Computed values

Calculations on a Zn atom (bonded to 4 O; 2.65 Å from the defect) at interstitial H (charge -1; as a hydroxyl; nearest metals Ga at 2.5 Å, Zn at 2.7 Å, In at 2.8 Å, Ga at 3.4 Å and Zn at 3.6 Å) in amorphous 1:1:4 indium-gallium-zinc oxide with r²SCAN (remark: not checked against measurements; a learned potential made the glass; metals trap two of the electrons, and in HSE06 such forms are almost never as stable as charge +1; includes a lasting rearrangement of the glass; without the cell's charged background, about 0.2 eV higher per unit of positive charge; with the core hole its sign may differ) yield a Zn 1s XPS binding energy shift (initial-state approximation) referenced to the mean of all Zn sites in the defect-free film of 0.36 eV and a Zn 1s binding energy shift without final-state effects, relative to the same atom in the absence of the defect of 0.55 eV.
Calculations on Si at a substitutional site (SiNi) in Ni (nickel) with GGA-PBEsol (remark: the same calculation in RPBE missed its lab check) yield a diagonal component of the isotropic elastic dipole tensor, P<sub>11</sub> = P<sub>22</sub> = P<sub>33</sub> (positive for lattice expansion) of -0.3 eV.
With PBEsol on r2SCAN geometries, we obtain for the Al vacancy at the antiphase boundary on (112) in RuAl (Pm-3m) (with a shift of 1/2[11-1], after sliding sideways from the ideal structure) (remark: not checked against measurements) a ΔE<sub>seg</sub> (site adjacent to the fault plane, nearest position, negative = segregation favored) of -2.008 eV.
With LAK on r2SCAN geometries, we obtain for an O atom (bonded to 1 Ga and 2 Zn; 3.13 Å from the defect) at interstitial H (charge -1; as H on metal; nearest metals Zn at 1.6 Å, Zn at 1.7 Å, Ga at 3.7 Å, In at 3.8 Å and Zn at 3.9 Å) in InGaZnO<sub>4</sub> in a low-density amorphous state at 4.75 g/cm³ (remark: such values missed their lab check; a learned potential made the glass; usually not the lowest form at this charge; includes a lasting rearrangement of the glass) a ¹⁷O QCC (C_Q) of 4.64 MHz.
With LAK with a full core hole on r2SCAN geometries, we obtain for an O atom (of a hydroxyl; neighbours Ga at 1.91 Å (which has 4 O), Zn at 1.92 Å (4 O); H at 0.988 Å; 0.99 Å from the defect) at interstitial H (charge +1; as a hydroxyl; nearest metals Zn at 2.2 Å, Ga at 2.5 Å, Ga at 2.8 Å, Zn at 2.8 Å and In at 3.0 Å) in amorphous 3:1:2 indium-gallium-zinc oxide (1 eV broadening, energy scale calibrated to ZnO's measured peak) (remark: such values missed their lab check; a learned potential made the glass) a photon energy at which the O K-edge absorption cross section first reaches 0.25 Mb of 533.62 eV, an E<sub>centroid</sub> (O K-edge XAS, 528–548 eV) of 539.46 eV and an energy position E<sub>max</sub> of the only O K-edge XAS maximum of 538.2 eV.
With ωB97M-V//ωB97X-D3(BJ), we obtain for the gas-phase ion-pair formation e⁻ + MoCpCl2 → MoCpCl⁺ + Cl⁻ + e⁻ (remark: not checked against measurements) a reaction threshold energy from thermochemistry at 0 K of 6.95 eV.
With ωB97M-V//ωB97X-D3(BJ), we obtain for the gas-phase oxidative addition Ir(hfac)(CO)2 + H2 → IrH2(hfac)(CO)2 (hfac: hexafluoroacetylacetonate) (remark: this method missed its lab check on activation energies) an enthalpy barrier at 298 K with respect to the free reactants on the singlet potential energy surface of 83.5 kJ/mol.
Calculations on a Cl atom (in ClMoO2; bonded to Mo) of the adsorbed product of the step O-H* + MoO2Cl2 → O-MoO2Cl* + HCl on hydroxylated rutile SnO2(110), with 4.7 terminal OH and 4.7 bridging OH per nm² (coverage 0.78 per nm²) with r2SCAN+rVV10 (remark: the product may have lower forms) yield an internuclear distance of the chlorine-molybdenum bond of 2.29 Å and a height above the topmost non-hydrogen atom of the adsorbate-free surface of 2.7 Å.
With r²SCAN, we obtain for a Ga atom (with a share of the trapped electrons; neighbours O at 1.85, 1.85, 1.89 and 1.91 Å; nearest metal In at 2.95 Å; 2.2 Å from the defect) at an O vacancy (charge 0; the missing O was bonded to 3 In and 1 Ga; nearest metals In at 2.1 Å, In at 2.1 Å, Ga at 2.2 Å, In at 2.4 Å and In at 2.6 Å) in amorphous 3:1:1 indium-gallium-zinc oxide (remark: such values missed their lab check; a learned potential made the glass; it may ionize in a larger cell) a gallium-71 quadrupolar coupling C_Q of 27.6 MHz and a quadrupolar asymmetry parameter η<sub>Q</sub> of 0.56.
Calculations on HfCl4 adsorbed on (0001) surface of β-Si<sub>3</sub>N<sub>4</sub> bearing 6.0 Si-H bonds and 6.0 NH groups per square nanometer (1.50 nm² cell, gas at 10 Pa) with transition-state theory on r2SCAN+rVV10 (remark: not checked against measurements) yield a common logarithm of the fraction of sites occupied by the intact molecule at equilibrium at 250 °C, disregarding reactions of -6.8.
With HSE06 ΔSCF on r2SCAN geometries, we obtain for a random atom in amorphous In-Ga mixed oxide with a molar In-to-Ga ratio of 1:5 (defect-free) (remark: not checked against measurements; a learned potential made the glass) a site-averaged Ga 2p CLS (4 sites, site BE minus mean Ga BE in the defect-free film) of -0.03 eV, a lowest of 4 site-resolved gallium 2p binding-energy shifts, with the gallium mean in the defect-free film taken as zero of -0.53 eV, a Ga 2p BE shift vs. the defect-free film's Ga mean (highest of 4 sites) of 0.30 eV, a site-to-site variation (1σ) in the Ga 2p core-level shift across 4 sites of 0.36 eV, a site-averaged In 3d CLS (4 sites, site BE minus mean In BE in the defect-free film) of 0.09 eV and a lowest of 4 site-resolved indium 3d binding-energy shifts, with the indium mean in the defect-free film taken as zero of -0.39 eV.
Calculations on Ca<sub>3</sub>Tl<sub>5</sub> (Cmcm) (r2SCAN structure, axes b < a < c) with LAK yield a G/A (ballistic) across (111) of 0.281 ×10¹⁵ S/m².
Calculations on a defect pair of a C-for-O substitution and the O vacancy (CO–VO) in α-aluminum(III) oxide (charge +1, spin 1/2, about C1 symmetry, nucleus: C with 4 Al at 1.87 to 2.08 Å, part of the defect and with the most spin) with r2SCAN on HSE06 geometries (remark: in a test radical the isotropic part was over 25% off the all-electron value) yield an isotropic ¹³C hyperfine coupling constant of 95.5 MHz and a dipolar ¹³C hyperfine coupling constant T (A∥ = a<sub>iso</sub> + 2T) of 67.0 MHz.
Calculations on a La-for-Hf substitution (LaHf) in m-hafnium(IV) oxide (charge -1, atom: Hf with 7 O at 2.04 to 2.26 Å, 3.4 Å from the defect) with PBEsol ΔSCF on r2SCAN geometries (remark: such values missed their lab check, which had only other elements; the frozen core may make Hf's shifts 10 to 20% too large) yield a Hf 4f binding energy shift with respect to the pristine bulk of -0.34 eV.
Calculations on a Sn-for-S substitution (SnS) in 2H-moly disulfide with r2SCAN+rVV10 with HSE06 band edges yield an E<sub>ZPL</sub> (electron capture, initial charge 0) of 0.79 eV, a Franck–Condon relaxation energy on electron trapping by the 0 charge state of 0.13 eV, an average phonon energy ⟨ħω⟩ for electron trapping at a defect of charge 0 of 24 meV, a lower-bound Huang-Rhys factor for capture of an electron by the defect with charge 0 of 5.5, a classical barrier height E<sub>b</sub> for radiationless electron capture at defect charge 0 of 0.80 eV and a luminescence band width at 300 K for capture of an electron by the defect with charge 0 of 0.20 eV.
With optB86b-vdW on r2SCAN geometries, we obtain for Ni migration by the vacancy mechanism in TaSi2 (P6222) (on Ta's site, paired with a vacancy of Ta) (remark: not checked against measurements; an upper bound; activation energies built on it missed their lab check) a migration energy along [001] of 4.97 eV, an upper bound on the 3D migration barrier of 5.24 eV and an E<sub>saddle</sub>,max (solute hops) − E<sub>min</sub> (solute–vacancy pair) of 3.08 eV.
Calculations on an As dangling bond (backed by one Al, one Ga and one In) near the interface of Al2O3 on As-terminated In0.5Ga0.5As(001) (1.0 Å into the In0.5Ga0.5As from interface 2, the lower As-terminated (001) face of In0.5Ga0.5As against Al2O3, total charge 0, reaction: As-H + H2O → As-OH + H2) with r²SCAN (remark: one path at one site in one model; an end point may not be fully relaxed; the path dips below its start; not checked against measurements) yield a reactant-state energy measured from the neutral passivated site and a gas-phase H<sub>2</sub>O molecule at infinite separation of -0.18 eV.
With HSE06+rVV10 on r2SCAN+rVV10 geometries, we obtain for one Al atom on free-standing pristine monolayer MoS<sub>2</sub> in the 1H phase, under 4% biaxial tension (remark: not checked against measurements) an energy barrier for passing through the monolayer from the landing site of 1.68 eV.
Calculations on layered hexagonal (held flat) Ga0.75Sc0.25N with Gd on 12.5% of the cation sites (stress-free, one quasi-random Ga30Sc12Gd6N48 cell) with r2SCAN+rVV10 yield a crystal volume per cation-sublattice site of 24.78 Å³ and an axial ratio c/a of 1.330.
With r2SCAN+rVV10, we obtain for the reaction CH3* + H* → CH4(g) (recombinative desorption) at two bonded surface atoms (Ga-CH3 and N-H) on otherwise clean GaN(10-10), with one Al atom in the nearest like top site that isn't bonded to the site (1.32 nm² cell) a d(C–H) at the TS (bond formed) of 1.37 Å, a d(Ga–C) at the TS (bond cleaved) of 2.20 Å, a d(N–H) at the TS (bond cleaved) of 1.45 Å and a lower bound on ν‡ (imaginary mode, absolute value) of 1510 1/cm.
Calculations on the ligand transfer O* + Hhfac → O-H* + hfac*, which hands hfac to a top Ti atom (originally bonded to 5 O) on bare anatase TiO<sub>2</sub>(101) surface (1.55 nm² cell) with RPBE//r2SCAN+rVV10 (remark: not checked against measurements) yield an energy barrier from the adsorbed state of 0.12 eV, an apparent activation barrier relative to the separated reactants of 0.58 eV, a backward reaction barrier of 0.01 eV and an overall barrier (largest rise from any state to a later one) of 0.58 eV.
Calculations on the reaction Ru(cyclo[C(CH2CH2)CHCHCHCHCH])(chd)* → Ru(chd)* + cyclo[C(CH2CH2)CHCHCHCHCH]* on Ru(10-15) (chd: 1,3-cyclohexadiene) with harmonic transition-state theory on RPBE//rev-vdW-DF2 (remark: no saddle, and the path may rise further) yield a log10(k<sub>rev</sub>/s⁻¹) at 300 °C, per site at unit coverages of 1.1.
With r²SCAN, we obtain for an In atom (bonded to 5 O; 3.01 Å from the defect) at interstitial H (charge -1; as a hydroxyl; nearest metals Ga at 2.4 Å, In at 2.4 Å, In at 2.7 Å, Ga at 2.9 Å and In at 2.9 Å) in amorphous 5:1:3 indium-gallium-zinc oxide (remark: not checked against measurements; a learned potential made the glass; the structure isn't a minimum in HSE06; metals trap two of the electrons, and in HSE06 such forms are almost never as stable as charge +1; includes a lasting rearrangement of the glass; without the cell's charged background, about 0.2 eV higher per unit of positive charge; with the core hole its sign may differ) an In 1s XPS binding energy shift (initial-state approximation) referenced to the mean of all In sites in the defect-free film of 0.15 eV and an In 1s binding energy shift without final-state effects, relative to the same atom in the absence of the defect of 0.09 eV.
With RPBE + defect scattering theory, we obtain for an O interstitial (O<sub>i</sub>) in Ag (metallic silver) (Fm-3m) a dρ_0/dc (c → 0) of 6.19 μΩ cm per at.%.
Calculations on H substituting for Se in free-standing monolayer 2H-MoSe<sub>2</sub> with HSE06 (remark: such sites, shapes and spins missed their lab check) yield a total magnetic moment (spin only) in charge state +1 of 0.0 Bohr magnetons, a minimum H–Mo distance for defect charge +1 of 2.04 Å, a Q<sub>B</sub>(H) at q = +1 of -0.43 e, a total magnetic moment (spin only) in charge state 0 of 1 Bohr magnetons, a minimum H–Mo distance for defect charge 0 of 1.91 Å and a Q<sub>B</sub>(H) at q = 0 of -0.40 e.
With ωB97M-V//ωB97X-D3(BJ), we obtain for the gas-phase dissociative ionization e⁻ + Ir(acac)(C2H4) → Ir(C2H4) + acac⁺ (rearranged) + 2 e⁻ (acac: acetylacetonato) (remark: not checked against measurements) a reaction threshold energy from thermochemistry at 0 K of 11.95 eV.
Calculations on a N interstitial (N<sub>i</sub>) in Si (elemental silicon) (charge 0, Cs symmetry, local vibrational mode: the highest of 4) with RPBE at r2SCAN's lattice yield a harmonic vibrational frequency (64-site supercell, single k-point) of 875 1/cm.
Calculations on Cl on O's site next to a vacancy of Zr in monoclinic ZrO2 (P21/c) (in its lowest form at each charge) with HSE06 (remark: not checked against measurements) yield a relaxation volume in charge state -1 with the Fermi level at the valence band maximum of 1.8 Å³, a trace of the relaxation volume tensor for q = -1, E<sub>F</sub> at the CBM of 2.4 Å³, a ∂E^f/∂ε<sub>biax</sub>, (001) plane, tensile ε > 0, q = -1, E<sub>F</sub> = VBM of -123 meV/% and a strain sensitivity of the charged-state formation energy at the VBM, q = -1, uniaxial tensile stress along [100], signed per unit tensile strain of -15 meV/%.
Calculations on a T-phase (P4mm) PbTiO<sub>3</sub> (001) layer between two grounded Al (001) contacts (17 cation planes thick, ending in TiO2, fcc Al strained to fit the film, abrupt single-domain model) with PBEsol on r2SCAN+rVV10 geometries (remark: the same calculation in r2SCAN+rVV10 missed its lab check; sensitive to the k-mesh; carriers spilled into the film in r2SCAN+rVV10, so barriers and fields reflect a pinned band edge, not the interface; includes any change in the interface's bonding) yield a change in electron Schottky barrier height on polarization reversal (P away from minus toward the electrode) of 0.18 eV.
Calculations on wurtzite Al<sub>0.67</sub>Sc<sub>0.33</sub>N in which Ti replaces 4.17% of the cations and C replaces 4.17% of the anions (stress-free, one quasi-random Al30Sc16Ti2C2N46 cell) with r2SCAN+rVV10 yield an effective coordination of Al atoms of 4.0, a mean bond length of aluminum atoms of 1.911 Å, an effective coordination of Sc atoms of 4.0, a mean bond length of scandium atoms of 2.084 Å, an effective coordination of Ti atoms of 4.0 and a mean bond length of titanium atoms of 1.957 Å.
Calculations on KB<sub>6</sub> (potassium hexaboride) (Pm-3m) (r2SCAN structure) with PBEsol + Boltzmann transport with a constant mean free path (remark: the same calculation in r2SCAN missed its lab check) yield a 1/(e·abs(mean R<sub>H</sub>)) at 295 K of 1.64 ×10²² cm⁻³ and a Hall mobility per nm of mean free path at 295 K of 2.23 cm2/V·s.
Calculations on Li<sub>2</sub>AuGa (F-43m) with RPBE (remark: not checked against measurements) yield a squared intraband plasma frequency in energy units, ħ²ω_p² of 53.6 eV².